{"compound": "Cd5S2Te3", "space_group": "I-4m2", "method": "PBEsol+D3(BJ)", "hole mass (harmonic mean over directions) [m_e]": 0.171}
{"compound": "Al3B2P3As2", "space_group": "R3m", "method": "DFT-LDA", "remark": "doubtful: the gap is so narrow that the bands may be inverted", "hole mass (harmonic mean over directions) [m_e]": 0.344}
{"compound": "AgPbIrH₆", "space_group": "P3m1, No. 156", "method": "DFT-LDA", "hole mass (harmonic mean over directions) [m_e]": 0.659}
{"compound": "Ba₂Se₂S", "space_group": "P1̄, No. 2", "method": "TM", "hole mass (harmonic mean over directions) [m_e]": 1.119}
{"compound": "ordered In₀.₂Ga₀.₈N", "space_group": "R3m, No. 160", "method": "GGA-PBEsol", "hole mass (harmonic mean over directions) [m_e]": 0.388, "shear modulus (Hill average) [GPa]": 88.18, "Young's modulus (Hill average) [GPa]": 226.1, "elastic constant C11 [GPa]": 312.1, "elastic constant C12 [GPa]": 107.7}
{"compound": "ordered Ga₀.₈Al₀.₂Sb", "space_group": "I4̄m2, No. 119", "method": "TASK", "hole mass (harmonic mean over directions) [m_e]": 0.113}
{"compound": "cadmium metastannate (CdSnO₃)", "space_group": "C2/m, No. 12", "method": "r²SCAN", "remark": "doubtful", "hole mass (harmonic mean over directions) [m_e]": 1.576}
{"compound": "K₃AuSeS", "space_group": "R3c, No. 161", "method": "WC", "hole mass (harmonic mean over directions) [m_e]": 2.753}
{"compound": "KCuS", "space_group": "Cmcm, No. 63", "method": "N12", "hole mass (harmonic mean over directions) [m_e]": 0.335}
{"compound": "SrAgAsO4", "space_group": "Cmcm", "method": "optB88-vdW", "hole mass (harmonic mean over directions) [m_e]": 1.508}
{"compound": "In₂ScAlAs₄", "space_group": "R3m, No. 160", "method": "GGA-PBEsol", "hole mass (harmonic mean over directions) [m_e]": 0.278}
{"compound": "TeSO6", "space_group": "R-3", "method": "GGA-PBEsol", "hole mass (harmonic mean over directions) [m_e]": 2.341, "shear modulus (Hill average) [GPa]": 139.3, "Young's modulus (Hill average) [GPa]": 311.8, "elastic constant C11 [GPa]": 280.3, "elastic constant C12 [GPa]": -9.85}
{"compound": "K₂AgAuH₆", "space_group": "I4/mmm, No. 139", "method": "MN15-L", "hole mass (harmonic mean over directions) [m_e]": 0.364}
{"compound": "SrSiNb2O8", "space_group": "C2/m", "method": "r²SCAN", "remark": "doubtful", "hole mass (harmonic mean over directions) [m_e]": 1.616}
{"compound": "RbAu3S2", "space_group": "P-3m1", "method": "r²SCAN", "hole mass (harmonic mean over directions) [m_e]": 0.496}
{"compound": "NaLi₂P", "space_group": "Fm3̄m, No. 225", "method": "MS2", "hole mass (harmonic mean over directions) [m_e]": 0.404}
{"compound": "TlInMo₂O₈", "space_group": "P3̄m1, No. 164", "method": "GGA-PBEsol", "hole mass (harmonic mean over directions) [m_e]": 1.885, "shear modulus (Hill average) [GPa]": 14.94, "Young's modulus (Hill average) [GPa]": 39.43, "elastic constant C11 [GPa]": 82.61, "elastic constant C12 [GPa]": 41.75}
{"compound": "BeZn₄Se₅", "space_group": "I4̄, No. 82", "method": "r²SCAN", "hole mass (harmonic mean over directions) [m_e]": 0.318}
{"compound": "KAgAcScSe₄", "space_group": "P2/m, No. 10", "method": "r²SCAN", "remark": "doubtful", "hole mass (harmonic mean over directions) [m_e]": 0.448}
{"compound": "YInSSe", "space_group": "R3m, No. 160", "method": "mTASK", "hole mass (harmonic mean over directions) [m_e]": 0.310}
{"compound": "BaHfN₂O₈", "space_group": "C2/m, No. 12", "method": "r²SCAN", "remark": "doubtful", "hole mass (harmonic mean over directions) [m_e]": 1.901}
{"compound": "LiCrSe₂", "space_group": "R3m, No. 160", "method": "HSE12s", "hole mass (harmonic mean over directions) [m_e]": 0.493, "largest spin moment on one atom [μB]": 3.193}
{"compound": "MgBe4S2Se3", "space_group": "Imm2", "method": "r2SCAN+D4", "remark": "doubtful", "hole mass (harmonic mean over directions) [m_e]": 0.651}
{"compound": "MgPbSe2", "space_group": "P-3m1", "method": "WC", "hole mass (harmonic mean over directions) [m_e]": 0.239}
{"compound": "Cu₂GaScS₄", "space_group": "I4̄2m, No. 121", "method": "DFT-LDA", "hole mass (harmonic mean over directions) [m_e]": 1.083}
{"compound": "potassium nitrite (KNO₂)", "space_group": "Amm2, No. 38", "method": "LAK", "hole mass (harmonic mean over directions) [m_e]": 2.637}
{"compound": "Ba₅AsP₇", "space_group": "Cm, No. 8", "method": "DFT-LDA", "hole mass (harmonic mean over directions) [m_e]": 0.696}
{"compound": "AgH₃N₃C₃O₃Cl", "space_group": "R3m, No. 160", "method": "AM05", "remark": "doubtful", "hole mass (harmonic mean over directions) [m_e]": 8.906}
{"compound": "Fr2Na3ICl4", "space_group": "Cm", "method": "r²SCAN", "remark": "doubtful", "hole mass (harmonic mean over directions) [m_e]": 1.731}
{"compound": "MgCu2Se2", "space_group": "R-3m", "method": "TASK", "hole mass (harmonic mean over directions) [m_e]": 0.630}
{"compound": "Li₃Nb₃Fe₂OsSn₃", "space_group": "Imm2, No. 44", "method": "GGA-PBEsol", "remark": "doubtful", "hole mass (harmonic mean over directions) [m_e]": 0.777}
{"compound": "KBa₂ReO₆", "space_group": "Fm3̄m, No. 225", "method": "DFT-LDA", "remark": "doubtful", "hole mass (harmonic mean over directions) [m_e]": 2.402}